Calculated properties

[GGA-PBEsol] Al3Nb (I4/mmm), randomly placed Nb vacancies, D022 structure, 3.1 per 100 lattice sites, or 12% of the Nb sites: closest Nb···Nb contact = 3.77 Å, minimum interatomic distance r_min for Nb-Al pairs = 2.68 Å, closest Al···Al contact = 2.66 Å